Calculations on a neutral O vacancy in RbLuO2 (R-3m) (28-atom cell, from the pure elements) with DFT-PBE yield a defect formation energy of 6.40 eV.
Calculations on a neutral C vacancy (next to 6 Ta) in Ta2Nb2C3 (R3m) (28-atom cell, from the pure elements) with DFT-PBEsol yield a defect formation energy of 1.66 eV.
Calculations on a neutral O monovacancy in NiO (R-3m) (O-rich case, periodic cell with 28 atoms) with DFT-PBEsol yield a defect formation energy of 2.45 eV.
Calculations on a neutral N vacancy in TaNbN2 (P-6m2) (36-atom cell, from the pure elements) with MACE-MPA-0 (machine-learned potential) yield a defect formation energy of 3.42 eV.
With PBE+D3(BJ), we obtain for a neutral Se monovacancy (6-fold site) in Bi<sub>3</sub>Se<sub>4</sub> (R-3m) (Bi-rich case, periodic cell with 28 atoms) a defect formation energy of 0.07 eV.
Calculations on a neutral P antisite on the As site (site 2 of 2) in Ga<sub>3</sub>P<sub>2</sub>As (Cm) (36-atom cell, μ<sub>i</sub> = μ<sub>i</sub>(pure element)) with DFT-PBE yield a defect formation energy of -0.17 eV.
With DFT-r2SCAN, we obtain for a neutral Mg monovacancy (next to 4 Ga, 4 K and 6 Mg) in K<sub>2</sub>Mg<sub>3</sub>Ga<sub>3</sub> (R3m) (32-atom cell, μ<sub>i</sub> = μ<sub>i</sub>(pure element)) (remark: doubtful: it includes the strain energy of another functional's geometry) a defect formation energy of -0.01 eV.
Calculations on neutral O at an interstitial site in Ga<sub>2</sub>BAl<sub>3</sub>N<sub>6</sub> (P31m) (36-atom cell, μ<sub>i</sub> = μ<sub>i</sub>(pure element)) with DFT-PBEsol yield a defect formation energy of 1.27 eV.